First-principles data

We ran ωB97M-V//r²SCAN+rVV10 on trimethylindium adsorbed on a full inhibitor layer of butanethiol (bound by BuSH + OH* → C4H9S* + H2O; 3.3 per nm²), less one molecule per cell, on amorphous HfO₂ with 6.7 OH/nm² (1.19 nm² supercell) (remark: not checked against measurements; one patch of a glass that a learned potential made) and found that its energy change on adsorption of the intact molecule (negative if bound) is -1.12 eV. We ran ωB97M-V//r²SCAN+rVV10 on the reaction O-H* + Mo(MeCp)(CO)2(NO) → O-Mo(CO)2(NO)* + MeCpH (Mo(MeCp)(CO)2(NO) = dicarbonyl(methylcyclopentadienyl)(nitrosyl)molybdenum) at a full inhibitor layer of acetic acid (bound by AcOH + OH* → C2H3O2* + H2O; 3.4 per nm²), less one molecule per cell, on amorphous SiO₂ with 4.1 OH/nm² (1.45 nm² supercell) (remark: not checked against measurements; a higher saddle may lie on the way; an unconfirmed saddle; one patch of a glass that a learned potential made; the slab has a lower form) and found that its ΔETS (vs. separated reactants) is 1.08 eV, its energy barrier with respect to the adsorbed state is 1.94 eV and its transition-state destabilization by the inhibitor (positive if raised), inhibited minus uninhibited surface at their respective best sites is 0.34 eV. We ran transition-state theory on r²SCAN+rVV10 on the reaction Ru(EtCp)(NC4H4) → C11H12NRu* + H* (by C-H scission, on the surface's metal atoms; Ru(EtCp)(NC4H4) = (ethylcyclopentadienyl)(pyrrolyl)ruthenium) at a full inhibitor layer of acetic acid (bound by AcOH → C2H3O2* + ½ H2; 5.6 per nm²), less one molecule per cell, on TiN (100), bare (1.78 nm² supercell, gas pressure 10 Pa) (remark: not checked against measurements; from a constrained structure, not a true saddle; its electronic state is in doubt; with estimated vibrations) and found that its activation energy for reaction out of the adsorbed state from the Arrhenius equation at 250 °C is 1.69 eV, its log₁₀ of the Arrhenius prefactor for the surface reaction starting from the adsorbed state, in s⁻¹, at 250 °C is 13.1 and its lg(k/s⁻¹) for the reaction starting from the adsorbed state, 250 °C is -3.2. When the reaction HfCl4 → HfCl3* + Cl* at a full inhibitor layer of benzoic acid (bound by PhCOOH → C7H5O2* + ½ H2; 2.0 per nm²) on W(110) (clean surface) (1.48 nm² supercell, gas pressure 10 Pa) is calculated with transition-state theory on rev-vdW-DF2//r²SCAN+rVV10 (remark: not checked against measurements; from a constrained structure, not a true saddle; no saddle was found; the inhibitors move aside, over an unknown barrier; the product can fall back, so it assumes a further step that takes 1 s; with estimated vibrations), the log10 of the site-normalized net reaction rate in s⁻¹ at 150 °C, with competing channels neglected is -7.1, the log10 of the site-normalized net reaction rate in s⁻¹ at 250 °C, with competing channels neglected is -8.4 and the log10 of the site-normalized net reaction rate in s⁻¹ at 350 °C, with competing channels neglected is -9.3. When the reaction RuCpEt(CO)2 → Ru(C5H5)Et(CO)* + CO* (RuCpEt(CO)2 = dicarbonyl(cyclopentadienyl)(ethyl)ruthenium) at a full inhibitor layer of aniline (bound by aniline → C6H6N* + ½ H2; 5.4 per nm²), less one molecule per cell, on Cu(111) (clean surface) (1.48 nm² supercell, gas pressure 10 Pa) is calculated with transition-state theory on r²SCAN+rVV10 (remark: not checked against measurements; a lower path may exist; a surface atom is drawn up, over an unknown barrier; from a constrained structure, not a true saddle; the final products' energy is unknown; the inhibitors move aside, over an unknown barrier; with estimated vibrations), the log10 of the site-normalized net reaction rate in s⁻¹ at 150 °C, with competing channels neglected is -36.8, the log10 of the site-normalized net reaction rate in s⁻¹ at 250 °C, with competing channels neglected is -30.2 and the log10 of the site-normalized net reaction rate in s⁻¹ at 350 °C, with competing channels neglected is -25.6. When the reaction Ru(tmm)(CO)3 → Ru(tmm)(CO)2* + CO* (Ru(tmm)(CO)3 = tricarbonyl(trimethylenemethane)ruthenium) at a full inhibitor layer of FC6H4NH2 (bound by FC6H4NH2 → C6H5NF* + ½ H2; 2.5 per nm²) on Ru(0001) (clean surface) (1.57 nm² supercell, gas pressure 10 Pa) is calculated with transition-state theory on rev-vdW-DF2//r²SCAN+rVV10 (remark: not checked against measurements; from a constrained structure, not a true saddle; the inhibitors move aside, over an unknown barrier; the top may be a constrained point on the way into the layer; with estimated vibrations), the lg(k/s⁻¹) for the reaction starting from the adsorbed state, 250 °C is -5.4. We ran transition-state theory on optB88-vdW//r²SCAN+rVV10 on the reaction Ta(NtBu)(NMe2)3 → C10H26N4Ta* + H* (by C-H scission; Ta(NtBu)(NMe2)3 = (tert-butylimido)tris(dimethylamido)tantalum) at a full inhibitor layer of (dimethylamino)trimethylsilane (bound by SiMe3(NMe2) → SiC5H14N* + ½ H2; 2.0 per nm²) on Mo(110) (clean surface) (1.54 nm² supercell, gas pressure 10 Pa) (remark: not checked against measurements; with estimated vibrations) and found that its activation energy for reaction out of the adsorbed state from the Arrhenius equation at 250 °C is 1.32 eV, its lg(k/s⁻¹) for the reaction starting from the adsorbed state, 250 °C is -3.0 and its base-10 logarithm of the reactive sticking coefficient, 250 °C is -14.8. We ran HSE06-D3(BJ)//r²SCAN+rVV10 on the reaction [C6H5O3P]H* + MoCl5 → [C6H5O3P]MoCl4* + HCl at a full inhibitor layer of phenylphosphonic acid (bound by PhPO3H2 + OH* → PC6H6O3* + H2O; 3.6 per nm²), less one molecule per cell, on amorphous Al₂O₃ with 7.2 OH/nm² (1.11 nm² supercell) (remark: not checked against measurements; an unconfirmed saddle; one patch of a glass that a learned potential made; the reference layer relaxed to a lower form; the slab has a lower form) and found that its ΔETS (vs. separated reactants) is 1.04 eV and its energy barrier with respect to the adsorbed state is 2.30 eV. When the reaction HfCl4 → HfCl3* + Cl* at a full inhibitor layer of 3-hexyne (bound by hexyne → C6H9* + ½ H2; 3.2 per nm²) on bare cubic TaN(100), distorted (1.54 nm² cell, gas at 10 Pa) is calculated with transition-state theory on optB88-vdW//r²SCAN+rVV10 (remark: not checked against measurements; from a constrained structure, not a true saddle; its electronic state is in doubt; the ideal slab's distortion is peculiar to this cell; the inhibitors move aside, over an unknown barrier; the product can fall back, so it assumes a further step that takes 1 s; with estimated vibrations), the log10 of the site-normalized net reaction rate in s⁻¹ at 150 °C, with competing channels neglected is -20.8, the log10 of the site-normalized net reaction rate in s⁻¹ at 250 °C, with competing channels neglected is -19.5 and the log10 of the site-normalized net reaction rate in s⁻¹ at 350 °C, with competing channels neglected is -18.7. We ran HSE06-D3(BJ)//r²SCAN+rVV10 on the reaction Mo(cht)(CO)3 → Mo(cht)(CO)2* + CO (Mo(cht)(CO)3 = tricarbonyl(cycloheptatriene)molybdenum) on native cobalt oxide, modelled as wurtzite CoO(0001) with 5.7 bridging OH/nm² (1.40 nm² supercell) (remark: r2SCAN+rVV10 missed its lab check on barriers; an approximate top, which may be no true saddle; the saddle may be that of another motion) and found that its ΔETS (vs. separated reactants) is 0.63 eV. When MoOCl4 adsorbed on dimerized Si(100)-(2×1) surface saturated with one H atom per dimer atom (1.18 nm² supercell, gas pressure 10 Pa) is calculated with transition-state theory on r²SCAN+rVV10 (remark: not checked against measurements; an electron probably moves on adsorption), the lg θeq for molecular adsorption at 250 °C, with no reactions considered is -6.2.